Simulation summary

hexagonal platinum copper boride (Pt2CuB) (P63/mmc), (10-10) surface plane by r2SCAN => E_surf 1.3 J m-2
rhombohedral As2S9 (R32), (0001) surface plane by r2SCAN+rVV10 => E_surf 0.0 J m-2
anticotunnite Li2O, (001) surface plane by r2SCAN => E_surf 0.7 J m-2
Co3O4 (Fd-3m), (311) surface by r2SCAN+U => E_surf 2.0 J m-2